Computed values

Formula  Case  Theory  Remark  Initial-state O 1s binding-energy shift (relative to its element's mean in the defect-free film) [eV]  Initial-state O 1s binding-energy shift (relative to the same atom without the defect) [eV]
amorphous InGaZnO4  O atom (bonded to 1 In, 1 Ga and 2 Zn; 3.35 Å from the defect) at interstitial H (charge -1; as H on metal; nearest metals Zn at 1.7 Å, Ga at 1.8 Å, Zn at 2.7 Å, Ga at 2.9 Å and Zn at 3.0 Å)  r²SCAN  not checked against measurements; a learned potential made the glass; usually not the lowest form at this charge; without the cell's charged background, about 0.2 eV higher per unit of positive charge; with the core hole its sign may differ  0.18  -0.05
amorphous indium gallium zinc oxide with an atomic ratio of In:Ga:Zn = 2:1:1  O atom (bonded to 2 Ga and 1 Zn; to 2 In, 1 Ga and 1 Zn without the defect; 3.60 Å from the defect) at an O vacancy holding one H (charge -1; as H on metal; the missing O was bonded to 2 In and 1 Ga; nearest metals In at 1.9 Å, Ga at 2.1 Å, In at 2.3 Å, Zn at 2.7 Å and Zn at 3.2 Å)  r²SCAN  not checked against measurements; a learned potential made the glass; it may ionize in a larger cell; metals trap two of the electrons, and in HSE06 such forms are almost never as stable as charge +1; without the cell's charged background, about 0.2 eV higher per unit of positive charge; with the core hole its sign may differ  0.42  -0.12
amorphous indium gallium zinc oxide with an atomic ratio of In:Ga:Zn = 1:4:1  O atom (of a hydroxyl; neighbours Ga at 1.94 Å (which has 4 O), Zn at 2.04 Å (4 O); H at 0.970 Å; 0.97 Å from the defect) at interstitial H (charge +1; as a hydroxyl; nearest metals Ga at 2.5 Å, Zn at 2.5 Å, In at 3.0 Å, Ga at 3.4 Å and In at 3.4 Å)  r²SCAN  not checked against measurements; a learned potential made the glass; without the cell's charged background, about 0.2 eV higher per unit of positive charge; with the core hole its sign may differ  1.17  1.48
amorphous In-Ga-Zn oxide (In:Ga:Zn = 2:1:2)  O atom (bonded to 1 In and 2 Zn; to 1 In, 1 Ga and 2 Zn without the defect; 1.59 Å from the defect) at interstitial H (charge -1; as a hydroxyl; nearest metals Zn at 2.4 Å, In at 2.5 Å, Zn at 2.7 Å, Zn at 2.7 Å and In at 2.9 Å)  r²SCAN  not checked against measurements; a learned potential made the glass; metals trap two of the electrons, and in HSE06 such forms are almost never as stable as charge +1; includes a lasting rearrangement of the glass; without the cell's charged background, about 0.2 eV higher per unit of positive charge; with the core hole its sign may differ  0.01  0.62